1. second intermediate in Ge–O bond cleavage of Ge(OGeH₃)₂(OH)-OGeH₃ (GeO₂ cluster model) by H₃PO₄ in water, 3 further explicit waters, etchant at 1 mol/L, associative path; at this point: adduct: B3LYP-D4/C-PCM Ge–O(leaving group) distance 1.990 Å
2. thermal TiCl₄–SiCl₄–H₂ ABC ALD cycle for TiSi₂ on the Si/Ti-terminated (131) face of C54-TiSi₂ (a < b < c), doses: 10 Pa for 2 s then 100 Pa for 10 s then 100 Pa for 10 s, with 5 s purges: a mean-field microkinetic model on RPBE//rev-vdW-DF2 (worse than guessing on published processes) (remark: this model missed its lab check; some by-products' volatility is assumed; no growth of TiSi2; that may be false, as this functional puts deposition too far uphill) net growth per cycle (GPC) of Si at 100 °C 0.00 atoms/nm², net growth per cycle (GPC) of Ti at 100 °C 0.00 atoms/nm², net growth per cycle (GPC) of Si at 200 °C 0.00 atoms/nm², net growth per cycle (GPC) of Ti at 200 °C 0.00 atoms/nm², net growth per cycle (GPC) of Si at 300 °C -0.18 atoms/nm², net growth per cycle (GPC) of Ti at 300 °C -0.088 atoms/nm²
3. H/3C-SiC(001)-2×1, neutral Sn atom on Si's site, 1.52 nm² cell: rev-vdW-DF2//r²SCAN+rVV10 (remark: r2SCAN+rVV10 missed its lab check) E(top layer) − E(layer 9) -1.42 eV, layer-9-to-layer-3 segregation energy, inter-row position, negative values favour segregation -0.18 eV, E_seg, 9th → 3rd layer, under a dimer row (negative if favorable) -0.03 eV
4. AbC BcA-stacked SnSSe/SnSe₂ heterobilayer with SnSSe on top, ordered Se-Sn-S from the bottom, sites lettered from the bottom, anions in capitals, strained to a common lattice: HSE06-D3(BJ) on r²SCAN+rVV10 geometries (remark: not checked against measurements) electrostatic potential offset between vacuum plateaus (top minus bottom) -316.8 mV
5. sapphire (alumina), Alᵢ defect, charge -1, C1 symmetry: r2SCAN meta-GGA (remark: the structure may be metastable in r2SCAN) average Al–O bond length over 3 bonds to the defect Al 1.901 Å, total magnetic moment (spin contribution) 0 μ_B
6. SiC [F-43m], Si on C's site at the Si core of the 90° Shockley partial, Burgers vector 1/6⟨112⟩, line along ⟨110⟩, glide plane (111), core structure: glide set, with the double-period reconstruction, one defect per 12.3 Å of line: r2SCAN meta-GGA (remark: this method missed its lab check in Si) binding energy to the dislocation (positive = attractive) at a Fermi level 0.52 eV above the VBM 2.78 eV, binding energy to the dislocation (positive = attractive) at a Fermi level 1.72 eV above the VBM 2.34 eV
7. HfSiO4 [I41/amd], P on Si's site next to Y on Hf's site, in its lowest form at each charge: DD-r²SCAN (remark: its two charges lie on unlike sites or axes; not checked against measurements) (2−/0) thermodynamic transition level above the valence band edge 6.94 eV, pressure coefficient of ε(0/-2) − EV 23 meV/GPa, pressure dependence of the (0/-2) level depth below EC, d(EC − ET)/dP 1 meV/GPa
8. the reactant complex of the gas-phase protolysis Sn(OH)Cl3 + H2O → Sn(OH)2Cl2 + HCl, singlet: ωB97X-D3(BJ) relative entropy at 298 K and 1 bar (vs. separated reactants) -148.3 J/(mol K), Hirshfeld partial charge summed over the first reactant's atoms -0.18 e
9. monoclinic (P21/c) HfO2 with Se on 1.56% of the anion sites, stress-free, Hf32O63Se cell: DFT (PBEsol) (remark: not checked against measurements) smallest pseudocubic lattice constant 5.107 Å, second-longest pseudocubic lattice parameter 5.218 Å, longest pseudocubic lattice parameter 5.245 Å
10. rutile TiO2 [P42/mnm], Pd on Ti's site, charge +1, spin 1/2, about C1 symmetry, nucleus: O with 3 Ti at 1.92 to 2.05 Å, 2.76 Å from the atom with the most spin, mean of 2 alike: HSE06 hybrid DFT (remark: a lower, rearranged state exists) ¹⁷O Fermi contact term -2.90 MHz, ¹⁷O dipolar hyperfine coupling T (A∥ = a_iso + 2T) -3.51 MHz, ¹⁷O quadrupolar coupling constant CQ 1.56 MHz, asymmetry of the EFG tensor 0.77, Voronoi spin population of the atom 0.018 electrons, p contribution to the site's PAW-sphere spin magnetisation 0.017 electrons
11. GaN (gallium nitride), Nᵢ–As_N, net spin 1 μB at charge 0 and 0 μB at charge -1: HISS (remark: the pair isn't bound at some charges; such barriers missed their lab check, and real ones can be far lower) electron capture barrier Eb (classical, CCD, initial charge state q = 0) 0.05 eV, Marcus barrier for electron capture in charge state 0 0.02 eV
12. a-SiO₂ with 1.4 free OH/nm², recoil ejection of Si from the surface, kick along the outward normal to the Si atom, which has 4 Si-O bonds to the surface and lies 1.27 Å below the highest atom, 1.45 nm² cell at 0 K, one trajectory after a recoil of 23.43 eV: r²SCAN molecular dynamics (remark: a learned potential made the glass) restoring force on the silicon atom at t = 4.35 fs 8.27 eV/Å, restoring force on the silicon atom at t = 9.1 fs 4.08 eV/Å, restoring force on the silicon atom at t = 13.36 fs 8.12 eV/Å, restoring force on the silicon atom at t = 19.13 fs 6.58 eV/Å, restoring force on the silicon atom at t = 25.94 fs 6.49 eV/Å, restoring force on the silicon atom at t = 32.88 fs 4.64 eV/Å
13. C [Fd-3m], V on C's site at the coherent twin boundary on (111), charge +1: PBEsol on r²SCAN geometries (remark: not checked against measurements; the charge may not stay on the guest; a lower structure may be missing) E_seg at the site nearest the fault plane, negative for binding 0.245 eV, ΔE_seg (most favorable site near the fault, negative = segregation favored) -0.427 eV
14. wurtzite AlN with Zr on 6.25% of the cation sites and compensating vacancies on 2.08% of the cation sites, (0001) film at +1% biaxial strain, one quasi-random Al44Zr3N48 cell, uniform polarization reversal through the layered hexagonal structure: r²SCAN+rVV10 (remark: this method missed its lab check; real films switch at far lower fields) intrinsic coercive field for forward switching, from the steepest slope of the energy path 26.7 MV/cm, ideal coercive field from the steepest point of the switching energy profile, backward 26.8 MV/cm
15. amorphous In-Ga mixed oxide with a molar In-to-Ga ratio of 1:2, Ga atom (bonded to 4 O; 3.26 Å from the defect) at an O vacancy with two H 3.5 and 4.1 Å away (charge 0; as two H on metals; the missing O was bonded to 1 In and 2 Ga; the metals nearest to the vacant site are Ga at 2.0 Å, In at 2.0 Å, Ga at 2.3 Å, In at 3.0 Å and In at 3.5 Å): HSE06 on r²SCAN geometries (remark: such values missed their lab check; a learned potential made the glass) ⁷¹Ga C_Q -11.6 MHz
16. reaction Rh(C2H4)2(Cp)* → Rh(C2H4)2* + (Cp)* on Rh(100): optB88-vdW//rev-vdW-DF2 (remark: this method puts whole depositions too far uphill; an adsorbate's ring lies on the surface, and has nearly left its metal) reaction energy with each species adsorbed separately -1.31 eV
17. NH₃ on Ir(111) in the presence of preadsorbed Cp (1.2 × 10¹⁴ cm⁻²), 1.61 nm² cell: r²SCAN+rVV10//rev-vdW-DF2 (remark: the same calculation in rev-vdW-DF2 missed its lab check on clean surfaces; the clean surface's cell may differ in width) change in adsorption energy relative to the clean surface (positive = weaker binding) 0.28 eV
18. an extra W atom in fluorosilicate glass (SiOF) with 7% F, charge +1, mean over cells: r2SCAN meta-GGA (remark: not checked against measurements; the glass is a bond-switching model; a lower path may be missing) migration barrier over 10 Å from the lowest-energy site 2.07 eV
19. amorphous In-Ga-Zn-O (In:Ga:Zn = 3:2:1), O atom (neighbours In at 2.04 Å (which has 6 O), In at 2.07 Å (5 O), In at 2.12 Å (6 O); 2.58 Å from the defect) at an O vacancy (charge 0; the missing O was bonded to 3 In and 1 Ga; nearest metals Ga at 1.6 Å, In at 2.0 Å, In at 2.6 Å, In at 2.6 Å and In at 3.6 Å): HSE06 ΔSCF on r²SCAN geometries (remark: not checked against measurements; a learned potential made the glass) O 1s chemical shift in binding energy, referenced to the average of all O sites in the defect-free film -0.22 eV
20. cyclo[C(CH3)(SiCl)CHCHCHCH] adsorbed on Si-terminated HfSi(210) (axes b < c < a): rev-vdW-DF2 (remark: some starts fell apart, so it may be short-lived) intramolecular Si–Cl bond length of the adsorbed species 2.42 Å
21. arsenic at the Σ3 (111)[1-10] symmetric tilt grain boundary in fcc copper, substituting for Cu on the boundary plane, one solute atom per 0.66 nm²: r2SCAN meta-GGA (remark: this method missed its lab check) E_seg relative to a substitutional site in bulk Cu (negative if bound) -0.02 eV
22. vitreous Y₂Si₂O₇, one H2 molecule, at one cell's bottleneck, in a ring of 3 Y, 3 Si and 6 O atoms, centred 1.97 Å from the nearest atom of the undisturbed glass, closest contact H to O 1.90 Å: r²SCAN on r²SCAN+rVV10 geometries (remark: not checked against measurements; a learned potential made the glass) permeation barrier (highest point on the lowest-barrier path through the glass, relative to the free gas) 0.97 eV, percolation barrier for diffusion through the glass, measured from the deepest site 0.97 eV
23. Ge in place of one Ti atom in the top plane of the Ti(0001) surface: rev-vdW-DF2 (remark: magnetic, but relaxed without spin) signed vertical distance of Ge above the clean slab's top atoms 0.23 Å, Ge offset from the lattice site 0.23 Å, shortest Ge–Ti distance 2.84 Å, Bader net atomic charge Q(Ge) -1.41 e, maximum host-atom displacement Δr_max 0.11 Å
24. hexagonal Ru (ruthenium) [P6₃/mmc], Si_Ru + O_i defect complex, 96-site supercell, 2.94 Å apart, sharing 3 host neighbours, O beside 4 Ru: r2SCAN meta-GGA excess relaxation volume of the pair over the two separated defects combined 0.2 Å^3, maximum displacement d_max of the host atoms 0.42 Å, q_Bader(Si) 0.34 e, nearest Si–Ru separation 2.57 Å, off-center displacement of Si 0.11 Å, q_Bader(O) -0.95 e